- ZrSeTe, two-dimensional structure: rSCAN (remark: doubtful: it includes the strain energy of another functional's geometry) formation energy -1.29 eV/atom
- NbS₂, two-dimensional structure: r²SCAN+rVV10 formation energy -1.16 eV/atom